{"formula": "rhombohedral Y2Sc2AlN5", "sg": "R-3m, rhombohedral", "xc": "DFT-LDA", "remark": "doubtful: it includes the strain energy of another functional's geometry", "ΔHf [eV/atom]": -2.03}
{"formula": "AuZn5", "sg": "P-62m", "case": "-0.5% biaxial strain in the (0001) plane", "xc": "BEEF-vdW", "average volume per atom [Å3/atom]": 15.7}